Simulation summary

| formula | symmetry | system | method | remark | result |
|---|---|---|---|---|---|
| free-standing ZrO2 slab (parent phase: polar orthorhombic Pca21, orientation: (001), cation layers: 8) | - | polar axis c, with 2 H2O taken up on each face per 27 Å² cell, faces named by its polarization as cut | one-shot HSE06 on r2SCAN+rVV10 orbitals and geometries | not checked against measurements; the film left that phase as it relaxed, and what it became depends on the search; sensitive to the arrangement of H; the k-mesh can miss a band edge | ionisation energy (polarization's negative face) 5.99 eV; electron affinity (polarization's negative face) 0.54 eV |
| amorphous oxide of Ga and Zn in the atomic ratio 1:5 | - | O atom (neighbours Zn at 1.94 Å (which has 4 O), Zn at 1.97 Å (5 O), Zn at 1.99 Å (4 O), Zn at 2.06 Å (4 O)), defect-free, quenched sample 6, 1 eV broadening, energy scale calibrated to ZnO's measured peak | r2SCAN with a full core hole | such values missed their lab check; a learned potential made the glass | onset of the O K-edge absorption (where the cross-section reaches 0.25 Mb) 532.38 eV; centroid of the O K-edge absorption (over 528 to 548 eV) 538.45 eV; peak energy of the O K-edge absorption (1st of 4 peaks) 535.1 eV; peak energy of the O K-edge absorption (2nd of 4 peaks) 538.2 eV; peak energy of the O K-edge absorption (3rd of 4 peaks) 540.5 eV; peak energy of the O K-edge absorption (4th of 4 peaks) 546.3 eV |
| Zr2Al2O7 in the amorphous state | - | one Ar atom, at one cell's bottleneck, in a ring of 4 Al, 1 Zr and 5 O atoms, centred 1.76 Å from the nearest atom of the undisturbed glass, closest contact Ar to O 2.34 Å, at the transition state | r2SCAN+rVV10 | a learned potential made the glass; bonds of the glass change; a lower path may be missing | Bader charge of Ar -0.05 e; largest displacement of an atom of the glass 0.67 Å; strain energy of the glass 2.63 eV |
| Nb_3 cluster on monolayer WS2 | - | lowest form found, unreacted with the surface | rev-vdW-DF2 | the same calculation in r2SCAN+rVV10 missed its lab check; a cluster changed between flat and heaped in this method | energy per atom relative to the bulk metal 2.91 eV |
| Ta2C | P-3m1 | interstitial F, under 1 bar of F2, if no compound forms | PBEsol on rescaled r2SCAN geometries | not checked against measurements; beyond the dilute limit, so only a formal value | log10 of the solubility in F atoms per host atom (100 °C) 5.8; log10 of the solubility in F atoms per host atom (400 °C) 1.0; log10 of the solubility in F atoms per host atom (800 °C) -1.2 |
| free-standing (110)-cut membrane of rutile-structured TiO2 (P42/mnm) comprising 6 cationic layers | - | 2×1 cell, bare, doped with 1 Al for Ti and 1 interstitial H per 38 Å² cell, dopants in the outermost cation layer | one-shot HSE06 on r2SCAN+rVV10 orbitals and geometries | the same calculation in r2SCAN+rVV10 missed its lab check | segregation energy from the film's middle (negative if favorable) -0.217 eV per Al |
| fluorinated β-Ga2O3 (010) surface in reconstructed form, terminal and bridging F present, with 2.2 O per nm² replaced by 2 F each | - | 1.37 nm² cell | HSE06//r2SCAN+rVV10 | a rebuilt layer, which a real surface needn't reach | shift of the vacuum level from the unmodified surface (against the potential deep in the slab) -0.19 eV |
| bixbyite In2O3 | Ia-3 | defect pair of a native O interstitial and Mo replacing In, charge 0, spin 1/2, on the In site with 6 O at a mean 2.19 Å, about C1 symmetry, nucleus: O with 1 Mo at 1.80 Å and 2 In at 2.21 to 2.30 Å, part of the defect, 1.8 Å from the atom with the most spin | DD-PBE0 on HSE06 geometries | - | isotropic ¹⁷O hyperfine coupling a 3.92 MHz; axial ¹⁷O hyperfine coupling b (A∥ = a + 2b) 5.00 MHz; quadrupole coupling eQVzz/h of ¹⁷O 3.73 MHz; net spin on the atom (in its Voronoi cell) -0.020 electrons |
| short-circuited Pt(111)/wurtzite Al0.67Sc0.33N(0001)/Pt(111) capacitor | - | 8 cation planes thick, ordered alloy with zigzag chains of the rarer cation, fcc Pt strained to fit the film, abrupt single-domain model, with Al in place of the metal of the electrode's first plane at its top interface, polarized toward the top interface, at the interface that the polarization points toward | r2SCAN+rVV10 | not checked against measurements; an electrode reconstructed | distance from the film's outermost cations to the electrode's first plane 2.71 Å; buckling of the electrode's first plane 0.02 Å; Bader charge of the nearer half of the electrode -2.81 e/nm²; mean Bader charge of the film's outermost N -2.24 e; greatest height of the film's N beyond its outermost cations -0.51 Å |
| IrF6(a) → IrF5(a) + F(a) on the Ir(211) surface with a preadsorbed hydrogen density of 5.5 atoms/nm² | - | 1.09 nm² cell | rev-vdW-DF2 | this method missed its lab check on clean surfaces' barriers; it binds differently on the clean surface | energy of the transition state less that on the clean surface, both relative to the gas 1.10 eV |
| the aqueous cleavage of the Ge-Si bond of Ge(OH)2-Si on an edge of a ten-atom cage cut from silicon and capped with H, as on a (100) face, with Si elsewhere (a cluster model of SiGe) by HF | - | 3 further explicit waters, etchant at 1 mol/L, associative path | ωB97M-V/SMD//B3LYP-D4 | this method missed its lab check; no saddle was found, so a constrained structure stands in for it | Gibbs energy of the second transition state relative to the separated reactants (Ge-Si breaks, 25 °C) 125.3 kJ/mol |
| an O vacancy with added NH near the interface of amorphous HfO2 on amorphous In2O3 | - | 2.4 Å into the amorphous In2O3 from interface 1 | HISS | one site in one model; a lower structure may be missing; the passivant doesn't stay bonded at the defect; the defect moves or rebonds away from this site; not checked against measurements | passivation reaction energy (negative if exothermic) exchanging atoms with N2 molecules and H2 molecules (Fermi level at mid-gap of amorphous In2O3) 0.11 eV; passivation reaction energy (negative if exothermic) from NH3, releasing H2 (Fermi level at mid-gap of amorphous In2O3) 1.34 eV |
| reaction Ru(Me-amd)2(CO)2* → Ru(Me-amd)(CO)2* + Me-amd* on Ru(10-11) | - | Me-amd: N,N'-dimethylacetamidinate | harmonic transition-state theory on RPBE//rev-vdW-DF2 | a lower path, on which other bonds change too, may exist | log10 of the reaction probability per collision from the gas (300 °C) -1.4 |
| solid Ti(C11H19N2)3(C2H2N3) (C11H19N2 has SMILES CC(C)(C)c1cc(C(C)(C)C)[n-]n1, C2H2N3 has SMILES c1nc[n-]n1) | - | molecular crystal, space group P21/c, 4 formula units per primitive cell | rev-vdW-DF2 | this method missed its lab check on differences between like compounds; this functional's sublimation energies depend on the pseudopotentials | static sublimation energy (no vibrations) 181.9 kJ/mol; sublimation enthalpy at 298 K (estimated as the static energy minus 2RT) 177.0 kJ/mol; energy to separate the crystal into unrelaxed molecules 189.9 kJ/mol; energy change of a free molecule on relaxing from its shape in the crystal -7.9 kJ/mol |
| CuAu-ordered GaAlAs2 | P-4m2 | Nb on Al's site, an ordered alloy | HSE | less sure for a partly filled d or f shell; a charge may not be stable | transition level above valence band (+2/+1) 0.00 eV; transition level below conduction band (+2/+1) 1.85 eV |
| OH⁻ attack on an Y(OH)2(H2O)-OY(OH)2(H2O) cluster representing Y2O3 with Y–O bond rupture in aqueous medium | - | 3 further explicit waters, etchant at 1 mol/L, hydrolysis | ωB97M-V/C-PCM//B3LYP-D4 | this method missed its lab check; includes the metal's uptake of water; the metal may hold too few waters; forms with a further bridge, which can be much lower, were left out | Gibbs energy of the product complex relative to the separated reactants (25 °C) -96.2 kJ/mol |
| amorphous In-Ga-Zn oxide (In:Ga:Zn = 2:3:1) | - | O atom (bonded to 1 In, 1 Ga and 2 Zn; to 1 Ga and 2 Zn without the defect; 3.22 Å from the defect) at an O vacancy holding two H (charge +2; as one H on metal and a hydroxyl; the missing O was bonded to 2 In and 1 Ga; nearest metals Ga at 1.8 Å, In at 2.1 Å, In at 2.5 Å, Ga at 2.9 Å and Zn at 3.1 Å) | HSE06 on r2SCAN geometries | such values missed their lab check; a learned potential made the glass | quadrupole coupling C_Q of ¹⁷O 2.30 MHz |
| reaction Cu(hfac)2(g) + 4 O2(g) + 2 NH3(g) → Cu(s) + Hhfac(g) + 5 CO2(g) + N2(g) + 6 HF(g) | - | Hhfac: hexafluoroacetylacetone (enol), hfac: hexafluoroacetylacetonate | r2SCAN+rVV10//rev-vdW-DF2 | this method missed its lab check, putting depositions too far uphill | electronic reaction energy -17.61 eV; reaction free energy with each gas at 1 bar (200 °C) -22.04 eV; reaction free energy with each gas at 1 bar (300 °C) -22.91 eV; reaction free energy with each gas at 1 bar (400 °C) -23.78 eV |
| amorphous In-Ga-Zn oxide (In:Ga:Zn = 5:1:6) | - | O atom (bonded to 3 In and 1 Ga; 2.99 Å from the defect) at interstitial H (charge -1; as a hydroxyl; nearest metals Zn at 2.6 Å, In at 2.7 Å, Ga at 2.8 Å, In at 2.9 Å and In at 2.9 Å) | HSE06 on r2SCAN geometries | such values missed their lab check; a learned potential made the glass; it may ionize in a larger cell; metals trap two of the electrons, and in HSE06 such forms are almost never as stable as charge +1 | quadrupole coupling C_Q of ¹⁷O -1.88 MHz |
| RuTi | Pm-3m | dissolved La, rich limits set by the pure elements or spontaneous vacancies, ignoring other compounds | r²SCAN | this method missed its lab check; this route is in doubt | equilibrium activation energy of diffusion by Ti vacancies, from its most stable site (Ru-rich) 4.25 eV; equilibrium activation energy of diffusion by Ti vacancies, from its most stable site (Ti-rich) 5.94 eV |
| bare monoclinic HfO2(001) | - | surface Hf atom (bonded to 5 O and H, and to C of the adsorbate; 0.8 Å below the adsorbate-free surface's top heavy atom) beside intact adsorbed GaMe3, coverage 0.95 per nm² | PBEsol ΔSCF on r2SCAN+rVV10 geometries | its lab check passed, but had no case like this; the surface is metastable, as it has a lower form; less sure for a transition metal in a compound | core-level Hf 4f7/2 binding-energy shift (relative to the substrate's own line) 0.03 eV |
| pristine Ge(100) in the p(2×2) buckled-dimer reconstruction after an uptake of 0.8 O atoms nm⁻² | - | recoil ejection of GeO from the surface, kick along the outward normal to the group GeO as a whole with ligands that it shared with its neighbours, which has 2 Ge-Ge and 1 O-Ge bonds to the surface and whose Ge lies 0.07 Å below the highest atom, 1.28 nm² cell at 0 K, one trajectory after a recoil of 5.461 eV | r2SCAN molecular dynamics | - | greatest force pulling the GeO back 4.20 eV/Å; rise of the GeO at the greatest force 0.840 Å; angle of its flight from the normal (as the GeO comes clear) 61 degrees; kinetic energy of its lateral motion (as the GeO comes clear) 1.09 eV; kinetic energy of its rotation and vibration (as the GeO comes clear) 0.02 eV; kinetic energy of the slab (as the GeO comes clear) 0.34 eV |
| the reaction CoH(PF3)4* → Co(PF3)4* + H* on Co/Si-terminated CoSi(100) precovered with 2.6 N(CH3)2 per nm² | - | 1.56 nm² cell | rev-vdW-DF2 | this method missed its lab check on clean surfaces' barriers; it may split as it lands | activation barrier from the adsorbed reactant 0.38 eV |
| amorphous oxide of In and Zn in the atomic ratio 1:2 | - | O atom (bonded to 1 In and 3 Zn; 2.51 Å from the defect) at interstitial H (charge -1; as H on metal; nearest metals Zn at 1.6 Å, Zn at 1.7 Å, In at 2.8 Å, Zn at 2.8 Å and Zn at 3.3 Å) | r²SCAN | not checked against measurements; a learned potential made the glass; usually not the lowest form at this charge; without the cell's charged background, about 0.2 eV higher per unit of positive charge; with the core hole its sign may differ | initial-state O 1s binding-energy shift (relative to its element's mean in the defect-free film) -0.09 eV; initial-state O 1s binding-energy shift (relative to the same atom without the defect) -0.28 eV |
| InAlP2 (P-4m2) with Te on 1.56% of the P sites (3.4×10²⁰ cm⁻³) | - | ordered alloy, periodic array of neutral dopants, at the undoped r2SCAN lattice | r²SCAN | the same calculation in HSE06 missed its lab check | change from spin-orbit coupling in the optical effective mass (undoped host with as many electrons in rigid bands) 2 % |
| pristine rutile SnO2(110) after substitution of 2 F for each of 1.6 O/nm² | - | 1.29 nm² cell | r2SCAN+rVV10 | from a provisional projection; sensitive to the slab's thickness | mean ICOHP of the intact back bonds to O before the modification (surface Sn bonded to 1 F of the added atoms) -4.54 eV; mean ICOHP of the intact back bonds to O after the modification (surface Sn bonded to 1 F of the added atoms) -4.69 eV |
| wurtzite GaN | - | defect pair of the F interstitial and In replacing Ga, charge 0, spin 1/2, about C1 symmetry, nucleus: F with 2 Ga at 1.86 to 2.01 Å, part of the defect, 2.19 Å from the atom with the most spin | r2SCAN on HSE06 geometries | this charge is never the stable one; in a test radical the isotropic part was over 25% off the all-electron value | isotropic ¹⁹F hyperfine coupling a 280 MHz; axial ¹⁹F hyperfine coupling b (A∥ = a + 2b) 139 MHz |
| aqueous cleavage of the Si-P bond of SiF3-PH2 (a cluster model of phosphorus-doped silicon) by F⁻ | - | 3 further explicit waters, etchant at 1 mol/L, associative path | r2SCAN-D4/SMD//B3LYP-D4 | this method missed its lab check | Gibbs energy of the reactant complex relative to the separated reactants (25 °C) 32.7 kJ/mol; Gibbs energy of the first intermediate relative to the separated reactants (adduct, 25 °C) -25.7 kJ/mol; Gibbs energy of the second transition state relative to the separated reactants (Si-O forms, 25 °C) -8.0 kJ/mol; Gibbs energy of the second intermediate relative to the separated reactants (adduct, 25 °C) -16.8 kJ/mol; Gibbs energy of the third transition state relative to the separated reactants (Si-P breaks and 3 H transfers, 25 °C) 17.6 kJ/mol; Gibbs energy of the product complex relative to the separated reactants (25 °C) -107.8 kJ/mol |
| gas-phase reaction of Pt(CH2CHCH2)2 with SiH4 giving the oxidative-addition product PtH(CH2CHCH2)2(SiH3) | - | - | PBE0-D3(BJ)//ωB97X-D3(BJ) | the same calculation in ωB97M-V missed its lab check on activation energies | activation enthalpy at 298 K (from separated reactants, singlet path) 26.4 kJ/mol |
| InGaZnO4 in a low-density amorphous state at 5.53 g/cm³ | - | Ga atom (neighbours O at 1.83, 1.88 and 1.94 Å; H at 1.56 Å; nearest metal Zn at 3.02 Å; 1.56 Å from the defect) at an O vacancy with one H 2.7 Å away (charge -1; as H on metal; the missing O was bonded to 1 Ga and 2 Zn; the metals nearest to the vacant site are Ga at 1.4 Å, Zn at 1.8 Å, Ga at 2.9 Å, Zn at 3.4 Å and Ga at 3.7 Å) | LAK ΔSCF on r2SCAN geometries | not checked against measurements; a learned potential made the glass; metals trap two of the electrons, and in HSE06 such forms are almost never as stable as charge +1; without the cell's charged background, about 0.2 eV higher per unit of positive charge | core-level Ga 2p binding-energy shift (relative to its element's mean in the defect-free film) -0.13 eV |
| V2N | P-31m | Ge migration by the vacancy mechanism, on V's site, paired with a vacancy of V | PBEsol on r2SCAN geometries | not checked against measurements; the host rearranges differently round the pair and the lone vacancy | solute-vacancy binding energy (positive if they attract) 0.97 eV |
| gaseous Ga(NMe2) | - | name: (dimethylamido)gallium | G0W0@ωB97X-D3(BJ)//ωB97X-D3(BJ) | not checked against measurements | binding energy of occupied level 8 (counted from the highest, with levels of like energy grouped) 16.0 eV; binding energy of occupied level 9 (counted from the highest, with levels of like energy grouped) 19.9 eV; binding energy of occupied level 10 (counted from the highest, with levels of like energy grouped) 22.8 eV; binding energy of occupied level 11 (counted from the highest, with levels of like energy grouped) 25.6 eV; binding energy of occupied level 12 (counted from the highest, with levels of like energy grouped) 27.3 eV |